Simulation summary

- Cd4ClIP6 (C2, No. 5): DFT-PBEsol calculated band gap Eg 1.08 eV
- rock-salt NaCl (Fm-3m), (110) surface, 5.9 Å film: PBE+D3 calculated band gap Eg 4.01 eV; vs lab value: bulk NaCl (cubic, Fm-3m): band gap = 8.8 eV
- ordered In0.25Al0.75, thin film exposing the (0001) face, approximately 8 Å thick, with Cd on the outermost In sites: DFT-PBEsol calculated band gap Eg 0.00 eV
- AgIn4Ni (I422, No. 97): DFT-PBEsol calculated band gap Eg 0.00 eV
- Fe2CoNi (Cm), (010) surface, 6.3 Å film: DFT (LDA) calculated band gap Eg 0.00 eV
- rutile TiO2 (P42/mnm), (001) surface, 4.4 Å film: DFT-HSE06 calculated band gap Eg 2.99 eV; vs lab value: bulk TiO2 (rutile, P42/mnm): band gap = 3.1 eV (nominal reported gap)
- ordered Si0.5Ge0.5 (R-3m, No. 166): DFT-PBE calculated band gap Eg 0.40 eV; vs lab value: Si0.5Ge0.5 (alloy, amorphous): optical gap = 1.43 eV (film, hydrogenated a-Si,Ge:H, about 50 at.% Ge, magnetron sputtered, Tauc plot)
- Si6Ta2W (C222, No. 21): DFT-PBE calculated band gap Eg 0.00 eV